Task: estimate the DFT (r2SCAN) result for an O atom (bonded to 1 In and 2 Ga; 3.08 Å from the defect) at an O vacancy holding one H (charge -1; as H on metal; the missing O was bonded to 2 In and 2 Zn; nearest metals Zn at 1.8 Å, In at 2.1 Å, Zn at 2.1 Å, In at 2.4 Å and Ga at 3.3 Å) in a-InGaZnO4 obtained at a quenching rate of 270 K ps⁻¹ (remark: such values missed their lab check; a learned potential made the glass; it may ionize in a larger cell; metals trap two of the electrons, and in HSE06 such forms are almost never as stable as charge +1).
Answer: C_Q (e²qQ/h) of ¹⁷O 4.89 MHz and asymmetry parameter of the nuclear quadrupole interaction 0.09